HSE06 ΔSCF on r²SCAN+rVV10 geometries predicts that an Al atom (in C2H6Al; bonded to 2 C, and to 2 O of the surface) of reacted AlMe3 (split into C2H6Al (on Al and O) and CH3 (on Al)) on hydroxylated α-Al2O3(1-102), with 4.1 terminal OH and 4.1 bridging OH per nm² (coverage 0.82 per nm²) (remark: its lab check passed, but had no case like this; other products may be lower) has an Al 2p3/2 binding energy shift relative to the substrate peak of 0.15 eV.

r²SCAN ΔSCF on r²SCAN+rVV10 geometries gives a surface Al atom (bonded to F and 3 N; 1.7 Å below the adsorbate-free surface's top heavy atom) beside intact adsorbed EtSH on AlN(0001), with three F for every four top Al atoms (coverage 1.00 per nm²) (remark: its lab check passed, but had no case like this; the slab has an unscreened polarization field; the slab's own field lowers the top's lines by roughly 0.55 eV against the substrate's; a bond of the surface opens) an Al 2p3/2 binding energy shift relative to the substrate peak of -0.41 eV and a ΔBE_initial(Al 2p3/2) vs. substrate peak of -0.81 eV.